DFT results

H_i in a-In-Ga-O (In:Ga = 1:2), sample #2 (180 atoms), Fermi level at the CBM, relative to ½H2 by DFT-r2SCAN (remark: a learned potential made the glass; not checked against measurements) → formation energy at the most stable site in charge state +1 -0.86 eV, minimum E_form over sites (q = -1, non-hydride structures omitted at q = -1) 0.95 eV, minimum formation energy across sites in the -1 charge state (O–H configuration with two electrons trapped nearby) 0.15 eV
interstitial hydrogen in amorphous InGaZnO4 quenched at 270 K/ps, sample #5 (168 atoms), Fermi level at the CBM, relative to ½H2 by DD-PBE0 (remark: a learned potential made the glass; not checked against measurements) → formation energy at the most stable site in charge state +1 -0.60 eV, minimum E_form over sites (q = -1, non-hydride structures omitted at q = -1) -0.20 eV